First-principles data

Crystal	Space group	Case	Theory	Enthalpy relative to the CsCl type structure [meV/atom]
FePd	R-3m	at 1.5 GPa	MEAM (force field)	-176.0